## ordered Cd$_{0.5}$Zn$_{0.5}$Ga$_2$O$_4$ in F$\bar{4}$3m
GFN1-xTB (tight binding) results
shear modulus (Hill average): 30.36 GPa
Young's modulus (Hill average): 81.60 GPa
elastic constant C11: 111.9 GPa
elastic constant C12: 74.69 GPa
elastic constant C44: 42.18 GPa
Poisson's ratio (Hill average): 0.344

## ordered In$_{0.75}$Al$_{0.25}$P$_{0.75}$Sb$_{0.25}$ in Amm2
DFT-r2SCAN results
shear modulus (Hill average): 33.69 GPa
Young's modulus (Hill average): 86.04 GPa
Poisson's ratio (Hill average): 0.277
Vickers hardness (empirical estimate): 5.087 GPa
longitudinal speed of sound in a polycrystal: 4.879 km/s

## ordered Ge$_{0.75}$Si$_{0.25}$ in P$\bar{4}$m2
DFT-PBEsol results
shear modulus (Hill average): 53.36 GPa
Young's modulus (Hill average): 129.2 GPa
elastic constant C11: 153.4 GPa
elastic constant C12: 21.70 GPa
elastic constant C13: 48.17 GPa

## Ge$_3$As$_4$ in P$\bar{4}$3m
revTPSS results
shear modulus (Hill average): 30.08 GPa
Young's modulus (Hill average): 75.85 GPa
elastic constant C11: 84.34 GPa
elastic constant C12: 37.04 GPa
elastic constant C44: 35.34 GPa
Poisson's ratio (Hill average): 0.261